Computed values

According to GGA-PBEsol, HfGeO4 (Cmmm) has a polycrystalline shear wave velocity of 3.808 km/s and an elastic-constant Debye temperature TD of 569.6 K.
According to GGA-PBEsol, Li3Ag2AuF6 (C2/m, #12) has a lowest ω_opt(Γ) (< 0 if imaginary) of 77.93 1/cm, an average ε∞ of 4.570 and a polarization-averaged long-wavelength refractive index of 2.138.
At the MS-B86bl level, LaScPt2Ge2 (P-3m1, #164) shows an E_f of -1.18 eV/atom.
According to HSE, Fe3Si (Fm-3m) (-3.6% uniaxial strain along [110]) has a lowest ω_opt(Γ) (< 0 if imaginary) of 199.6 1/cm.